DFT results

crystal & case & method & remark & result \\
\hline
a-In–Ga–Zn–O with cation ratio In:Ga:Zn = 1:3:6 & O atom (bonded to 1 Ga and 3 Zn; 3.43 Å from the defect) at an O vacancy (charge +2; the missing O was bonded to 1 In and 3 Zn; nearest metals Zn at 2.2 Å, Zn at 2.2 Å, Zn at 2.3 Å, In at 2.4 Å and Zn at 3.0 Å) & HSE06 on r²SCAN geometries & such values missed their lab check; a learned potential made the glass; includes a lasting rearrangement of the glass; the sign means little, as η is near 1 & quadrupole coupling C_Q of ¹⁷O -2.34 MHz \\
HfO$_{2}$ in the antipolar Pbca structure, dual-substituted on the cation sublattice with 6.25% La and 6.25% V & zero pressure, one Hf$_{28}$La$_{2}$V$_{2}$O$_{64}$ SQS & r²SCAN+rVV10 & - & mean Bader charge of La 2.15 e; mean Bader charge of Hf 2.73 e; mean Bader charge of V 2.34 e; mean Bader charge of O -1.33 e \\
2H-AlN & Pd on the Al site (PdAl), net charge -3 e & r2SCAN & - & on-site force constant of Pd (softest direction) 3.2 eV/Å²; on-site force constant of Pd (intermediate direction) 5.4 eV/Å²; on-site force constant of Pd (stiffest direction) 10.8 eV/Å² \\
gas-phase formation of Mo(C$_{2}$H$_{5}$)$_{2}$Cl$_{2}$ and Zn(C$_{2}$H$_{5}$)Cl from Mo(C$_{2}$H$_{5}$)Cl$_{3}$ and Zn(C$_{2}$H$_{5}$)$_{2}$ via ligand exchange & - & transition-state theory with Eckart tunneling on PW6B95-D3(BJ)//ωB97X-D3(BJ) & not checked against measurements; overstated, as the saddle lies below the reactants & log10 of the rate constant in cm³ molecule⁻¹ s⁻¹ (100 °C, high-pressure limit) -16.9; log10 of the rate constant in cm³ molecule⁻¹ s⁻¹ (200 °C, high-pressure limit) -16.8; log10 of the rate constant in cm³ molecule⁻¹ s⁻¹ (300 °C, high-pressure limit) -16.8; log10 of the rate constant in cm³ molecule⁻¹ s⁻¹ (400 °C, high-pressure limit) -16.7 \\